DFT results

r2SCAN meta-GGA run on Si8Ge3C3Sn2 [Pm, #6], pressure: 1.5 GPa finished: d_max from Sn to its first coordination shell = 2.595 Å, volume change = -1.433 %
EAM (force field) run on Fe3Co5Pd2 [P3m1, #156] (remark: without LO-TO splitting) finished: highest optical phonon frequency at Γ = 303 cm⁻¹
r2SCAN meta-GGA run on Sc2CoRh3Sn2 [Fmmm, #69], -1.5% [100] uniaxial strain finished: d_max from Rh to its first coordination shell = 3.053 Å, mean transverse strain ε_trans = 0.603 %
WC run on NbRhCu4 [F-43m, #216] finished: density of electronic states g(E) within roughly 0.2 eV on either side of the Fermi level = 0.292 states/eV per atom
r2SCAN meta-GGA run on PtNi2Ge [I-4m2, #119] finished: density of electronic states g(E) within roughly 0.2 eV on either side of the Fermi level = 0.685 states/eV per atom, ⟨vF⟩ = 3.791 10⁵ m/s
HSE06+D3(BJ) run on C10H4F3NO2S [P21/c, #14] (remark: doubtful) finished: hole conductivity effective mass (directional harmonic mean) = 5.272 m_0
MS-PBEl run on MgHf3C [Pm-3m, #221] finished: calculated bandgap energy = 0.0 eV
PBEsol+SOC run on Co2NiIrAl4 [Pmm2] finished: density of electronic states g(E) within roughly 0.2 eV on either side of the Fermi level = 0.524 states/eV per atom, largest single-site spin moment (m_max) = 0.362 Bohr magnetons, largest single-atom μ_orb (magnitude) = 0.020 Bohr magnetons